DFT results

crystal; symmetry; theory; result
Hf3Ru2Zn; P4/mmm, #123; r²SCAN; "field gradient Vzz (Ru) -0.85 ×10²¹ V/m²; field gradient's asymmetry (Ru) 0.00; quadrupole coupling size (Ru) 9.46 MHz; highest NQR line (Ru) 2.84 MHz; field gradient Vzz (Zn) 3.01 ×10²¹ V/m²; field gradient's asymmetry (Zn) 0.00"
Ni2PuO6; Pnnm, #58; r2SCAN+U; "electrons per atom (filled shells, Ni 3d) 8.1; band centre from the Fermi level (filled shells, Ni 3d) -3.39 eV; electrons per atom (filled shells, Pu 6d) 1.6; band centre from the Fermi level (filled shells, Pu 6d) -4.51 eV; electrons per atom (filled shells, Pu 5f) 4.7; band centre from the Fermi level (filled shells, Pu 5f) -2.36 eV"
ZrRuAl; Pnma; r²SCAN; "electrons per atom (filled shells, Zr 4d) 2.9; band centre from the Fermi level (filled shells, Zr 4d) -2.26 eV; electrons per atom (filled shells, Ru 4d) 7.6; band centre from the Fermi level (filled shells, Ru 4d) -2.29 eV; electrons per atom (filled shells, Al 3p) 2.1; band centre from the Fermi level (filled shells, Al 3p) -3.02 eV"
CsRbPbCl4; I4mm; r2SCAN shifted to the HSE06 gap + spin-orbit coupling; "refractive index at long wavelengths 1.80; electronic permittivity 3.25; refractive index at 589 nm 1.92; birefringence at long wavelengths 0.062; birefringence at 589 nm 0.154; onset of direct absorption at 1 per μm 2.42 eV"
calcium tellurate; P21/c, #14; HSE06; calculated band gap 3.50 eV
Ti2Zn2Al; Cmmm, #65; r²SCAN; "reflectance (450 nm) 49 %; reflectance (550 nm) 52 %; reflectance (633 nm) 53 %; reflectance (650 nm) 53 %"
Er2FeC4; Ibam, #72; r²SCAN; largest spin moment within a sphere without 4f moments 0.50 μB
Ca4P2Te; Fd-3m; r2SCAN+rVV10; "energy above hull 77 meV/atom; cohesive energy 4.07 eV/atom; density 2.51 g/cm³; formation energy with spin-orbit coupling -1.428 eV/atom"
YNbSi; I4/mmm, #139; r²SCAN; "log moment slope with log volume 0.00; hydrostatic bulk modulus 106 GPa"
C2H6N4S; P-1, #2; r2SCAN+rVV10; "elastic constant (C45) -0.3 GPa; elastic constant (C46) -1.5 GPa; elastic constant (C56) 0.2 GPa"
Ca3BiN; P63/mmc; r2SCAN+rVV10; "mean Bader basin volume (Ca) 15.1 Å³; mean Bader basin volume (Bi) 59.5 Å³; mean Bader basin volume (N) 17.7 Å³"
Na2Cr2O7·2H2O; P21, #4; r²SCAN; "electron density of states mass 16 m_e; effective density of conduction states at 300 K 1.5e+21 per cm³; distance to the next conduction band 0.00 eV; hole density of states mass 27 m_e; effective density of valence states at 300 K 3.6e+21 per cm³; distance to the next valence band 0.00 eV"
HfNiSb; P-6m2, #187; r²SCAN; calculated band gap 0.00 eV
Y2Ru2In3; C2/m, #12; r²SCAN; "reflectance (450 nm) 52 %; reflectance (550 nm) 48 %; reflectance (633 nm) 48 %; reflectance (650 nm) 49 %"
Ba4GeSi; R-3m, #166; r²SCAN; "electrons per atom (filled shells, Ba 5p) 6.0; band centre from the valence band top (filled shells, Ba 5p) -14.07 eV; electrons per atom (filled shells, Ge 4s) 1.7; band centre from the valence band top (filled shells, Ge 4s) -7.00 eV; electrons per atom (filled shells, Ge 4p) 4.4; band centre from the valence band top (filled shells, Ge 4p) -0.82 eV"
MnTeS4; P2/m, #10; r2SCAN+rVV10; "states at the Fermi level per eV per atom of its element (Mn 3d) 0.11; states at the Fermi level per eV per atom of its element (Te 5s) 0.002; states at the Fermi level per eV per atom of its element (Te 5p) 0.013; states at the Fermi level per eV per atom of its element (S 3p) 0.036"
Y4AuTeS2; P2/m, #10; r²SCAN; "mean Bader basin volume (Y) 16.0 Å³; mean Bader basin volume (Au) 35.9 Å³; mean Bader basin volume (Te) 38.1 Å³; mean Bader basin volume (S) 28.3 Å³"
La2Rh2Al; C2/c, #15; r²SCAN; "nearest neighbours (Rh–Al) 2.57 Å; nearest neighbours (La–Rh) 3.00 Å"
Tl2B4O7; P-1, #2; r²SCAN; distance to the next valence band 0.04 eV
C13H10BrClN2PdS; P-1, #2; r2SCAN+rVV10; "mean Bader charge (N) -0.58 e; mean Bader charge (H) 0.08 e; mean Bader charge (Pd) 0.53 e; mean Bader charge (C) 0.04 e; mean Bader charge (S) 0.11 e; mean Bader charge (Br) -0.52 e"
Mg30NiVO32; P4/mmm, #123; r2SCAN+U; "bulk over shear modulus 1.27; longitudinal sound speed 9.60 km/s; transverse sound speed 5.95 km/s; mean sound speed 6.56 km/s; Debye temperature 929 K; minimum lattice thermal conductivity 2.7 W/(m K)"
Hf3GeC2; P63/mmc, #194; r²SCAN; "electrons per atom (filled shells, Hf 5d) 2.9; electrons per atom (filled shells, Ge 4s) 1.4; band centre from the Fermi level (filled shells, Ge 4s) -8.90 eV; electrons per atom (filled shells, Ge 4p) 2.8; band centre from the Fermi level (filled shells, Ge 4p) -3.07 eV; electrons per atom (filled shells, C 2p) 3.3"
PbBi3O7; C2221; r²SCAN; "electrons per atom (filled shells, Pb 6s) 0.9; band centre from the valence band top (filled shells, Pb 6s) -7.57 eV; electrons per atom (filled shells, Pb 6p) 0.9; band centre from the valence band top (filled shells, Pb 6p) -4.15 eV; electrons per atom (filled shells, Bi 6s) 1.7; band centre from the valence band top (filled shells, Bi 6s) -8.62 eV"
NiAlON; P4/nmm; r²SCAN; "elastic constant (C11) 395 GPa; elastic constant (C12) 222 GPa; elastic constant (C13) 125 GPa; elastic constant (C33) 176 GPa; elastic constant (C44) 34.1 GPa; elastic constant (C66) 155 GPa"
La3P2Se; P-3m1, #164; r2SCAN+rVV10; "colour CIELAB (L*) 60; colour CIELAB (a*) -4; colour CIELAB (b*) -1; colour CIELAB (C*) 4"
Ir2CuGa2; P4/mbm, #127; r²SCAN; "field gradient Vzz (Cu) 0.84 ×10²¹ V/m²; field gradient's asymmetry (Cu) 0.00; quadrupole coupling size (Cu) 4.46 MHz; highest NQR line (Cu) 2.23 MHz; field gradient Vzz (Ga) -6.07 ×10²¹ V/m²; field gradient's asymmetry (Ga) 0.75"
Zr4Ag; C2/m; r²SCAN; "elastic constant (C44) 46.7 GPa; elastic constant (C55) 35.4 GPa; elastic constant (C66) 40.0 GPa; elastic constant (C15) 15.5 GPa; elastic constant (C25) 8.5 GPa; elastic constant (C35) -23.5 GPa"
antimony(III) oxyfluoride; Pnma, #62; r2SCAN+rVV10; "field gradient Vzz (Sb) -39.7 ×10²¹ V/m²; field gradient's asymmetry (Sb) 0.30; quadrupole coupling size (Sb) 521 MHz; highest NQR line (Sb) 154 MHz; field gradient Vzz (O) -7.43 ×10²¹ V/m²; field gradient's asymmetry (O) 0.61"
Y2PTe; R3m, #160; r2SCAN+rVV10; volume 25.8 Å³/atom
HoLu2N3; P-3m1, #164; r²SCAN; "nearest neighbours (Lu–N) 2.38 Å; nearest neighbours (Ho–N) 2.41 Å"
Cu2(NO3)4·5H2O; C2/c, #15; r2SCAN+U+rVV10; "field gradient Vzz (Cu) -16.7 ×10²¹ V/m²; field gradient's asymmetry (Cu) 0.09; quadrupole coupling size (Cu) 88.7 MHz; highest NQR line (Cu) 44.4 MHz"
K3USb2Se6; C2/m, #12; HSE06; calculated least direct gap 1.09 eV